Crystal  Case  Method  Remark  Binding energy of the W 4f7/2 photoemission line (zero at the Fermi level, calibrated using one measured line) [eV]  W 4f7/2 relative binding energy (substrate line set to zero) [eV]
pristine W(110)  surface W atom (bonded to 10 W, and to F of the adsorbate; level with the adsorbate-free surface's top heavy atom; one of 4 alike) beside intact adsorbed MoF6, coverage 0.88 per nm²  RPBE ΔSCF on r2SCAN+rVV10 geometries  its lab check passed, but had no case like this; partly dissociated, with a bond stretched by over 18%; at best metastable, as a reacted form is lower  31.44  0.04